| crystal | space group | case | functional | remark | result |
|---|---|---|---|---|---|
| near-interface V_O in a Hf0.5Zr0.5O2/SiO2/Si(001) heterostructure | - | 4.7 Å into the amorphous Hf0.5Zr0.5O2 from interface 3, the second interface of SiO2 with Hf0.5Zr0.5O2, at a site bonded to 2 Hf + 1 Zr, Fermi level at the VBM of Si, against O2 molecules | HISS | one site in one model; includes a wider rearrangement of the stack; not converged with the cell's size; not checked against measurements | formation energy (q = +1) 5.90 eV |
| monoclinic ZrO2 | P21/c | interstitial F | hybrid DFT (HSE06) | - | r_min(F–Zr), charge state q = -1 2.16 Å |
| α-cristobalite SiO2(101) with a single-silanol density of 4.9 nm⁻² | - | band of the wag of SiH2 bonded to two O (mixed with the Si-O stretch of OH bonded to Si; one mode per cell) at the reacting site after the step O-SiH2I* + H2O → O-SiH2(OH)* + HI (earlier: SiH2I2 binds at O-H and loses I as HI), 1.6 nm² per periodic cell | DFT-PBEsol | such values missed their lab check in r2SCAN+rVV10; the product may have lower forms | ν̃_harm 893 cm-1 |
| coherent epitaxial Ag film on Pt(111) | - | - | RPBE | the same calculation in r2SCAN+rVV10 missed its lab check on wetting | energy change per atom on transferring metal from its unstrained bulk to monolayer 1 (negative when it wets) -0.25 eV; layer 2 addition energy per atom, relative to the equilibrium bulk metal 0.00 eV; layer 3 addition energy per atom, relative to the equilibrium bulk metal 0.06 eV; Δγ for the first monolayer, bulk-metal reference -0.59 J/m2; Eb(1 ML) = (E_slab + N E_atom − EML/slab)/N 2.27 eV; overlayer-to-subsurface energy difference per atom, E_sub − E_surf, for the first ML capped by one substrate layer 0.09 eV |
| hcp-Ru(11-20) with post-deposition-annealed O, 3.8 atoms/nm² placed at random | - | average of 2 samples, 80 Å² surface supercell | DFT (r2SCAN) | - | average interfacial Ru-O bond length (added atoms to substrate) 1.88 Å |
| aqueous-phase germanium–silicon bond oxidation of Ge(SiH3)(OH)2-SiH3 (a model cluster for SiGe) with H2O2 as the oxidizing agent and H3O⁺ present | - | 3 extra waters included explicitly, relative to the preassociated etchant at 1 M, multistep oxidation path | LC-ωPBE-D3(BJ)/SMD//B3LYP-D4 | this method missed its lab check; ωB97M-V's barriers for Ge and SiGe are far above those from measured etch rates | Gibbs free energy barrier at 25 °C (largest rise from the reactants or any preceding minimum) 101.8 kJ mol⁻¹; log₁₀(k_TST/s⁻¹) per bond (25 °C, [preassociated etchant] = 1 M) -5.0 |
| Mg-substituted wurtzite ZnO (58.3% cation-site substitution) | - | 0 GPa, Mg28Zn20O48 quasirandom supercell, single configuration | DFT (LDA) | not checked against measurements | static k value perpendicular to the c-axis at fixed strain 6.65; static k value along c at fixed strain 7.75 |
| substitutional W at a top-layer Si site of the Si-terminated tetragonal WSi2(112) surface | - | - | rev-vdW-DF2 | this method missed its lab check on pure metals | W-for-Si substitution energy vs. solid tungsten and silicon 2.54 eV; energy of segregation from the corresponding site 4.4 Å deep to this site (negative if favorable) 0.24 eV |